Cl- and NH-capped β-Si$_3$N$_4$(0001) (6.0 and 6.0 sites/nm², respectively), reaction Cl* + RuO4 → RuO4Cl* (bound by one of its O in the place of that Cl), A = 1.50 nm², P = 10 Pa by transition-state theory on rev-vdW-DF2//r²SCAN+rVV10 (remark: this method missed its lab check on sticking probabilities; a lower path may exist; the product can fall back, so it assumes a further step that takes 1 s) => log10 of the net rate per site in s⁻¹, ignoring competing reactions (150 °C) -18.2, log10 of the net rate per site in s⁻¹, ignoring competing reactions (250 °C) -15.1, log10 of the net rate per site in s⁻¹, ignoring competing reactions (350 °C) -14.4, log10 of the net rate per site in s⁻¹, ignoring competing reactions (450 °C) -14.0